First-principles data

α-quartz SiO$_2$(10$\bar{1}$0) with a vicinal OH density of 7.6 per nm², band of the Si-O stretch of OH bonded to Si (mixed with the motion of the slab's own bonds; bend of OH bonded to Si; the 2nd highest in wavenumber of 3 such; 2 modes per cell) at the reacting site after the step O-H* + HfCl4 → O-HfCl3* + HCl, in-plane cell area of 1.3 nm² | DFT-PBEsol (remark: not checked against measurements; the product may have lower forms; less sure, as it couples to atoms that were held) | IR band intensity per simulation cell (electric field along the surface normal): 89 km/mol